Simulation summary

formula  symmetry  system  theory  energy relative to the unstrained cell [meV/atom]  uniaxial stress, positive in tension [GPa]
ScB7N8  Cm  +2% strain applied along the [010] axis  GFN1-xTB (tight binding)  7.515  13.11
Sr3V2O8 (strontium orthovanadate)  R-3m  -1.2% strain applied along the [0001] axis  vdW-DF  0.956  -1.682